Simulation summary

* tetragonal NbHfO4 (I-4m2): PBE density of states within about 0.2 eV of the Fermi level 0.702 states/eV per atom